Computed values

With r2SCAN meta-GGA, we obtain for triclinic Li₆Zn₃(BO₃)₄ (No. 2) a volume that the loosest Li atom takes up of -0.1 Å³ and a change of the cell's net moment with one Li atom removed of 0.90 μB.
With r2SCAN meta-GGA, we obtain for orthorhombic KLi₂BO₃ (No. 62) a volume that the loosest Li atom takes up of -3.7 Å³ and a change of the cell's net moment with one Li atom removed of 1 μB.